Computed values

Compound  Space group  System  Method  Remark  E_form [eV]
Ba2IrAgN  P4/mmm  neutral Ir vacancy, 30-atom cell, from the pure elements  PBEsol  -  2.61
TaCrGaC  P-6m2  neutral Cr vacancy, 32-atom cell, from the pure elements  HSE06  doubtful: it includes the strain energy of another functional's geometry  2.68
La₂Pt₅Zn₅  #47  neutral lanthanum vacancy (next to 6 Pt and 12 Zn), 24-atom simulation cell, with respect to the elemental phases  r²SCAN  -  4.20
Ni₂Ag₂Cu₂Al₉  #156  neutral aluminum vacancy (site 6 of 9), 45-atom simulation cell, with respect to the elemental phases  optPBE-vdW  doubtful: it includes the strain energy of another functional's geometry  1.12